First-principles data

| Formula | Symmetry | System | Functional | Remark | Energy to exchange two nearby atoms [eV] |
|---|---|---|---|---|---|
| tetragonal BaTa4O6 | No. 123 | Ba_Ta–Ta_Ba double antisite, charge: 0 | DFT (r2SCAN) | ends as another defect, in which an exchanged atom lies far from the site that it was given | 7.93 |
| monoclinic TeSe2 | No. 5 | Se_Te–Te_Se double antisite, charge: 0 | r2SCAN+rVV10 | - | 0.06 |
| monoclinic ZrSnF6 | No. 13 | Sn_Zr–Zr_Sn double antisite, charge: 0 | r2SCAN+rVV10 | - | 2.24 |
| HfTiN2 | P4/mmm | Hf and Ti on each other's sites, charge: 0 | DFT (r2SCAN) | - | -0.12 |
| orthorhombic Ca2Fe2O5 (dicalcium ferrite) | No. 62 | Ca_Fe–Fe_Ca double antisite, charge: 0 | r2SCAN+U | - | 2.31 |
| orthorhombic BiB3O6 (BiBO) | No. 29 | B_Bi–Bi_B double antisite, charge: 0 | DFT (r2SCAN) | ends as another defect, in which an exchanged atom lies far from the site that it was given | 7.08 |
| VPd2 | Immm | Pd and V on each other's sites, charge: 0 | DFT (r2SCAN) | - | 0.86 |
| hexagonal Sc2RuAl3 | No. 194 | Al_Ru–Ru_Al double antisite, charge: 0 | DFT (r2SCAN) | - | 0.59 |